Computed values

NaCl-type BaO by PBEsol (remark: doubtful: it includes the strain energy of another functional's geometry) → ΔH$_f$ -2.53 eV/atom; vs experimental value: formation enthalpy -553.5 kJ/mol (NaCl type, 298 K)
tantalum telluride (TaTe$_2$) [#194], 2D sheet, thickness 1 layer by PET-OMat-S (machine-learned potential) (remark: doubtful: it includes the strain energy of another functional's geometry) → ΔH$_f$ -0.33 eV/atom
MoSe$_3$Te$_3$W$_2$ [#8] by r2SCAN+D3(BJ) → ΔH$_f$ -0.38 eV/atom
Tl6SiGeF14 [Cmmm] by r2SCAN → ΔH$_f$ -2.52 eV/atom